{"formula": "CuNiF4", "sg": "P21/c", "xc": "r²SCAN+U", "valence-band separation E_v1 − E_v2 within the VBM spin channel [eV]": 0.52}
{"formula": "Ba3Pt3Zn8", "sg": "#71", "xc": "r²SCAN", "total DOS at the Fermi energy calculated with SOC [per eV per atom]": 0.50}
{"formula": "Rb4CrS4", "sg": "#137", "xc": "r²SCAN+rVV10", "mean atomic volume [Å3/atom]": 31.5}
{"formula": "La3Cu3Ga", "sg": "Cmcm", "xc": "r²SCAN", "imaginary part of the dielectric constant due to interband transitions at 0.5 eV": 85, "imaginary part of the dielectric constant due to interband transitions at 0.75 eV": 69, "imaginary part of the dielectric constant due to interband transitions at 1 eV": 51, "imaginary part of the dielectric constant due to interband transitions at 1.25 eV": 40, "imaginary part of the dielectric constant due to interband transitions at 1.5 eV": 30, "imaginary part of the dielectric constant due to interband transitions at 2 eV": 19}
{"formula": "Sr2NbN3", "sg": "#36", "xc": "r²SCAN", "VB1–VB2 splitting [eV]": 0.02}
{"formula": "Ca8Mg2Rh", "sg": "#12", "xc": "r²SCAN", "first-neighbor distance r(Ca–Rh) [angstrom]": 2.79, "distance between nearest calcium atoms [angstrom]": 3.32, "first-neighbor distance r(Ca–Mg) [angstrom]": 3.39}
{"formula": "Ca2YGaTe5", "sg": "#36", "xc": "r²SCAN+rVV10 shifted to the HSE06 gap", "theoretical offset of the absorption onset above the band gap [eV]": 0.05, "energy at which direct absorption first reaches 10 per micrometre [eV]": 2.59, "direct absorption coefficient at 589 nm [per μm]": 4.3, "photovoltaic efficiency limit of a 0.5 μm film from direct optical transitions [%]": 30.4}
{"formula": "C11H15N3O3", "sg": "#2", "xc": "r²SCAN+rVV10", "electron DOS mass m_de [m_0]": 4.5, "effective density of states at the conduction band edge at 300 K [cm⁻³]": 2.4e+20, "gap to the next-higher conduction band [eV]": 0.26, "hole effective mass m_h* [m_0]": 14, "DOS effective mass m*_DOS (holes) [m_0]": 12, "N_v at 300 K [cm⁻³]": 9.8e+20}
{"formula": "Ni2RhPt3", "sg": "#123", "xc": "r²SCAN", "bulk modulus B_0 [GPa]": 242}
{"formula": "KNpO2(NO3)3", "sg": "#15", "xc": "r²SCAN+U", "average QTAIM charge of K [e]": 0.92, "average QTAIM charge of Np [e]": 2.90, "average QTAIM charge of N [e]": 0.89, "average QTAIM charge of O [e]": -0.59}
{"formula": "LaTi11O20", "sg": "#2", "xc": "r²SCAN+U shifted to the HSE06 gap", "refractive index at 589 nm in a direction 46° from the b axis": 1.84, "RI at 589 nm (36° from the c axis)": 2.29, "n(589 nm) at 36° from the a axis": 2.41}
{"formula": "Co2ZnAl", "sg": "Fm-3m", "xc": "r²SCAN", "plasma frequency [eV]": 4.50, "rms electron group velocity at E_F [×10⁵ m/s]": 5.35, "ρλ [×10⁻¹⁶ Ω m²]": 13.3}
{"formula": "SrAg6In4", "sg": "#174", "xc": "r²SCAN", "EFG tensor eigenvalue V_zz for Sr [×10²¹ V/m²]": 0.07, "EFG asymmetry (Sr)": 0.00, "modulus of the strontium nuclear quadrupole coupling e²Qq/h [MHz]": 0.547, "frequency of the uppermost Sr NQR line [MHz]": 0.091}
{"formula": "K3Co2Br8", "sg": "#166", "xc": "r²SCAN+U+rVV10", "average QTAIM charge of K [e]": 0.88, "average QTAIM charge of Co [e]": 1.08, "average QTAIM charge of Br [e]": -0.60}
{"formula": "YNiAl3", "sg": "#62", "xc": "r²SCAN", "yttrium 4d density of states at the Fermi energy per eV per yttrium atom": 0.69, "nickel 3d density of states at the Fermi energy per eV per nickel atom": 0.32, "aluminum 3p density of states at the Fermi energy per eV per aluminum atom": 0.22}
{"formula": "MoRh5", "sg": "#65", "xc": "r²SCAN", "imaginary part of the dielectric constant due to interband transitions at 3 eV": 25, "imaginary part of the dielectric constant due to interband transitions at 5 eV": 5.4}
{"formula": "Ag2CdPdCl6", "sg": "P1", "xc": "r²SCAN+rVV10", "VB1–VB2 splitting [eV]": 0.14}
{"formula": "Co4Ni", "sg": "I4/m", "xc": "r²SCAN", "net magnetic moment μ [μ_B/atom]": 1.61}
{"formula": "Mg2TaPd8", "sg": "#12", "xc": "r²SCAN", "ε′(633 nm)": 0.93, "imaginary permittivity ε″ at 633 nm": 28}
{"formula": "ZnNiPdF6", "sg": "P-31c", "xc": "r²SCAN+U", "linear pressure coefficient of E_g [meV/GPa]": -0.2, "theoretical change in band gap per unit volumetric strain [eV]": 0.02, "theoretical slope of the minimum direct gap vs. ln(V/V_0) [eV]": -1.96, "volume dependence of the magnetic moment, ∂ln m/∂ln V": 0.03, "bulk modulus B [GPa]": 98.8}
{"formula": "Ti4C3S", "sg": "P63/mmc", "xc": "r²SCAN", "bare intraband plasma frequency ħω_p [eV]": 2.08, "position of the lowest plasmon resonance [eV]": 12.23, "solar energy absorption of an opaque layer [%]": 48, "visible light transmittance of a 10 nm film [%]": 34, "hyperbolic spectral bandwidth Δ(ħω) [eV]": 0.00, "mean imaginary part of the interband dielectric function from 800 to 2500 nm": 38}
{"formula": "KPu2Cl7", "sg": "#65", "xc": "r²SCAN+rVV10", "electron DOS mass m_de [m_0]": 11, "effective density of states at the conduction band edge at 300 K [cm⁻³]": 9.1e+20, "energy separation to the next conduction band of the same spin [eV]": 0.05, "hole effective mass m_h* [m_0]": 48, "DOS effective mass m*_DOS (holes) [m_0]": 18, "N_v at 300 K [cm⁻³]": 1.9e+21}
{"formula": "Li3PuO4", "sg": "#139", "xc": "r²SCAN+U", "distance to the convex hull [meV/atom]": 0.0, "calculated density [g/cm³]": 6.62, "experimental value": "Li3PuO4 (tetragonal): density = 6.45 g/cm³"}
{"formula": "C11H14O2S", "sg": "P21", "xc": "r²SCAN+rVV10", "EFG tensor eigenvalue V_zz for S [×10²¹ V/m²]": -18.3, "EFG asymmetry (S)": 0.33, "modulus of the sulfur nuclear quadrupole coupling e²Qq/h [MHz]": 30.7, "frequency of the uppermost S NQR line [MHz]": 15.6}